## HfO2(-111) (monoclinic, clean surface), surface Hf atom (bonded to 6 O, and to C of the adsorbate; 0.8 Å below the adsorbate-free surface's top heavy atom) beside intact adsorbed AlEt3, coverage 0.76 per nm²
PBEsol ΔSCF on r2SCAN+rVV10 geometries results
remark: its lab check passed, but had no case like this; its calibration, in a metal, may not carry over; less sure for a transition metal in a compound
Hf 4f7/2 BE (vs. E_vac of the adsorbate-free surface, one-point calibration to experiment): 21.26 eV

## dehydrated amorphous SiO2 surface exposing strained silicon atoms and bearing 1.4 free OH groups per square nanometer, Hf atom (in Br3Hf; bonded to 3 Br, and to 2 O of the surface) of reacted HfBr4 (split into Br3Hf (on O and Si) and Br (on Si)), coverage 0.69 per nm²
HSE06 ΔSCF on r2SCAN+rVV10 geometries results
remark: its lab check passed, but had no case like this; one small patch, and a learned potential made the glass; the surface is metastable, as it has a lower form; its calibration, in a metal, may not carry over; other products may be lower; less sure for a transition metal in a compound
Hf 4f7/2 BE (vs. E_vac of the adsorbate-free surface, one-point calibration to experiment): 22.82 eV

## (0001)-oriented β-Si3N4 with surface concentrations of 6.0 × 10¹⁴ NH2/cm² and 6.0 × 10¹⁴ NH/cm², Hf atom (in C7H14HfN3; bonded to 3 N and 5 C, and to N of the surface) of the adsorbed product of the step N-Hf(C5H5)(NMe2)2* + N2H4 → N-Hf(C5H5)(NMe2)(NHNH2)* + HNMe2 (earlier: HfCp(NMe2)3 binds at N-H and loses NMe2 as HNMe2), coverage 0.67 per nm²
r2SCAN ΔSCF on r2SCAN+rVV10 geometries results
remark: its lab check passed, but had no case like this; its calibration, in a metal, may not carry over; the product may have lower forms; less sure for a transition metal in a compound
Hf 4f7/2 BE (vs. E_vac of the adsorbate-free surface, one-point calibration to experiment): 19.68 eV

## Si(100)-(2×1):H with H–Si–Si–H dimers, Hf atom (in HfI3; bonded to 3 I, and to Si of the surface) of the adsorbed product of the step Si-H* + HfI4 → Si-HfI3* + HI, coverage 0.85 per nm²
HSE06 ΔSCF on r2SCAN+rVV10 geometries results
remark: its lab check passed, but had no case like this; its calibration, in a metal, may not carry over; the product may have lower forms; less sure, as electrons probably drifted into a level that the hole pulls down; less sure for a transition metal in a compound
Hf 4f7/2 BE (vs. E_vac of the adsorbate-free surface, one-point calibration to experiment): 21.42 eV

## gaseous hafnium tetrabromide (HfBr4), Hf atom (bonded to 4 Br), isolated molecule
PBEsol ΔSCF on r2SCAN+rVV10 geometries results
remark: its lab check passed, but lacked some of these elements; its calibration, in a metal, may not carry over; less sure for a transition metal in a compound
Hf 4f7/2 BE (vs. E_vac, one-point calibration to experiment): 23.50 eV

## (110) surface of molybdenum with a 2×1 superstructure of oxygen in threefold hollows at half-monolayer coverage, Hf atom (bonded to 4 N, and to 2 O of the surface) of intact adsorbed Hf(NMe2)4, coverage 0.89 per nm²
RPBE ΔSCF on r2SCAN+rVV10 geometries results
remark: its lab check passed, but had no case like this; partly dissociated, with a bond stretched by over 18%; its calibration, in a metal, may not carry over; at best metastable, as a reacted form is lower; less sure for a transition metal in a compound
hafnium 4f7/2 electron binding energy below the Fermi level after calibration against a single experimental peak: 15.76 eV

## 4H-SiC(0001), with one H on each top Si atom, Hf atom (in C6H18HfN3; bonded to 3 N, and to Si of the surface) of the adsorbed product of the step Si-H* + Hf(NMe2)4 → Si-Hf(NMe2)3* + HNMe2, coverage 1.02 per nm²
r2SCAN ΔSCF on r2SCAN+rVV10 geometries results
remark: its lab check passed, but had no case like this; its calibration, in a metal, may not carry over; the product may have lower forms; less sure for a transition metal in a compound
Hf 4f7/2 BE (vs. E_vac of the adsorbate-free surface, one-point calibration to experiment): 20.61 eV